Computed values

Compound	Space group	System	Functional	Result
GaSCl	No. 160	on the lattice of AlSCl	r²SCAN+D3(BJ)	stiffness matrix element C33 37.35 GPa; stiffness matrix element C44 6.60 GPa; polycrystalline Poisson's ratio ν (Hill average) 0.276
Cu2AgPS4	No. 121	-	WC	stiffness matrix element C33 94.46 GPa; stiffness matrix element C44 28.22 GPa; polycrystalline Poisson's ratio ν (Hill average) 0.370; isotropic aggregate VP 5.099 km s⁻¹; transverse wave speed cT in a polycrystalline solid 2.319 km s⁻¹; θD from elastic constants 295.6 K
BiSc4Se3	No. 139	-	DFT-PBEsol	stiffness matrix element C33 198.6 GPa; stiffness matrix element C44 24.06 GPa; polycrystalline Poisson's ratio ν (Hill average) 0.282; isotropic aggregate VP 4.740 km s⁻¹; transverse wave speed cT in a polycrystalline solid 2.610 km s⁻¹; θD from elastic constants 311.8 K
titanium oxyfluoride	No. 65	on the lattice of NbOF2	DFT (LDA)	stiffness matrix element C33 325.6 GPa; stiffness matrix element C44 48.98 GPa; polycrystalline Poisson's ratio ν (Hill average) 0.186; isotropic aggregate VP 7.775 km s⁻¹; transverse wave speed cT in a polycrystalline solid 4.829 km s⁻¹; θD from elastic constants 635.0 K